DFT results

## CaGeLi2 (Fm-3m, cubic), (1 1 0) slab, film thickness 9.3 Å
DFT (PBEsol) results
E_vac − EF: 3.04 eV

## LiO3 (Imm2, orthorhombic), (0 1 0) slab, film thickness 5.0 Å
TASK results
remark: doubtful
E_vac − EF: 6.34 eV

## CuZn3Ga (Cmcm), (110) surface, 8.1 Å film
r2SCAN meta-GGA results
E_vac − EF: 4.30 eV

## BiCsRbTl, (010)-oriented slab, ca. 9 Å thick, in the ordered crystal's own setting
HISS+SOC results
E_vac − EF: 2.22 eV

## AgBrCl, sheet
DFT (PBEsol) results
E_vac − EF: 6.39 eV

## AsPt (P63/mmc, hexagonal), (10-10) slab, film thickness 10.1 Å
HISS results
E_vac − EF: 5.08 eV

## half-Heusler RhSbTh, (1 1 0) slab, film thickness 7.0 Å
r2SCAN meta-GGA results
E_vac − EF: 3.41 eV

## Cu2Ni3Ru (P3m1, trigonal), (11-20) slab, film thickness 5.1 Å
HSE06 hybrid DFT results
remark: doubtful
E_vac − EF: 4.23 eV